First-principles data

DFT-r2SCAN gives monoclinic Ag2Zn2TeO6 (C2/m, monoclinic) (at a pressure of 4 GPa) a lowest optical phonon at the zone centre (negative if imaginary) of 40.93 cm⁻¹.
DFT-r2SCAN predicts that CdBe7S5Se3 (P3m1) (+1.5% biaxial strain in the (0001) plane) has a lowest optical phonon at the zone centre (negative if imaginary) of 38.68 cm⁻¹, a mean electronic relative permittivity of 5.269, a long-wavelength refractive index (mean over directions) of 2.295 and a birefringence (extraordinary less ordinary index) of 0.032.
DFT-PBEsol predicts that rhombohedral Ca2Zn3SSe4 (R3m, rhombohedral) has a lowest optical phonon at the zone centre (negative if imaginary) of -30.78 cm⁻¹, a mean electronic relative permittivity of 5.886 and a long-wavelength refractive index (mean over directions) of 2.426.
DFT-HSE06 predicts that tetragonal TaNi6Tl (P4/mmm, tetragonal) has a lowest optical phonon at the zone centre (negative if imaginary) of 89.55 cm⁻¹.
DFT-r2SCAN predicts that tetragonal Ga4N2PAs (I-42m, tetragonal) has a lowest optical phonon at the zone centre (negative if imaginary) of 119.2 cm⁻¹.
DFT-PBEsol gives TiO (P-62m) (+1.5% biaxial strain in the (0001) plane) a lowest optical phonon at the zone centre (negative if imaginary) of 250.5 cm⁻¹.
DFT-r2SCAN gives trigonal Cs2SrMnBr6 (P-3m1, trigonal) a lowest optical phonon at the zone centre (negative if imaginary) of 22.79 cm⁻¹.
vdW-DF3-opt2 gives MgAl2S4 (R-3m) a lowest optical phonon at the zone centre (negative if imaginary) of 57.65 cm⁻¹.
DFT-r2SCAN predicts that monoclinic VW2 (C2/m, monoclinic) has a lowest optical phonon at the zone centre (negative if imaginary) of 151.7 cm⁻¹.
SevenNet-0+D3(BJ) (machine-learned potential) gives monoclinic Y2AsPSe8 (C2, monoclinic) (remark: doubtful: it relaxed to a cell whose proportions differ from the given one's by over 8%) a lowest optical phonon at the zone centre (negative if imaginary) of 39.30 cm⁻¹.
DFT-PBEsol gives Ge4SnS3Se2 (Imm2) a lowest optical phonon at the zone centre (negative if imaginary) of -66.04 cm⁻¹.
DFT-r2SCAN gives tetragonal MoPt3Zn2 (P4/mmm, tetragonal) a lowest optical phonon at the zone centre (negative if imaginary) of 53.25 cm⁻¹.
SevenNet-l3i5 (machine-learned potential) predicts that Rb5AgC2O6F2 (Pm) has a lowest optical phonon at the zone centre (negative if imaginary) of -59.60 cm⁻¹.
SevenNet-l3i5 (machine-learned potential) predicts that tetragonal LiAg4H5 (I4/m, tetragonal) has a lowest optical phonon at the zone centre (negative if imaginary) of -768.0 cm⁻¹.
rVV10 gives CuIn2Cl4 (C2/m) a lowest optical phonon at the zone centre (negative if imaginary) of -29.33 cm⁻¹.
DFT-r2SCAN gives B1 ScS (ε = +3.6% along [110], all other strain components zero) a lowest optical phonon at the zone centre (negative if imaginary) of 278.3 cm⁻¹.
MEAM (force field) gives L12 FePd3 (Pm-3m) (at 5 GPa) a lowest optical phonon at the zone centre (negative if imaginary) of 131.3 cm⁻¹.
MACE-MPA-0 (machine-learned potential) predicts that Zn3LaAl8 (P3m1) has a lowest optical phonon at the zone centre (negative if imaginary) of -50.70 cm⁻¹.
PET-MAD-S 1.6 (machine-learned potential) gives Hg7Se5Te2 (R-3m) a lowest optical phonon at the zone centre (negative if imaginary) of -77.84 cm⁻¹.
SOGGA gives WC-type NbN (applied [11-20]–[0001] shear of +1.2%) a lowest optical phonon at the zone centre (negative if imaginary) of 525.3 cm⁻¹.
PET-OMat-S (machine-learned potential) gives Y2Ni2Ga (Immm) (+1.5% biaxial strain in the (001) plane) a lowest optical phonon at the zone centre (negative if imaginary) of 114.0 cm⁻¹.
PET-OMAD-S (machine-learned potential) gives tetragonal SrGaAlS4 (P4/nbm, tetragonal) a lowest optical phonon at the zone centre (negative if imaginary) of 57.72 cm⁻¹.
DFT-HSE06 predicts that rhombohedral LiThNSe (R-3m, rhombohedral) (applied [11-20]–[1-100] shear of +2.25%) has a lowest optical phonon at the zone centre (negative if imaginary) of 84.16 cm⁻¹.
DFT-r2SCAN predicts that monoclinic RbC2N2Br (C2/m, monoclinic) (at the lattice parameters of KC2N2Br) has a lowest optical phonon at the zone centre (negative if imaginary) of -124.9 cm⁻¹.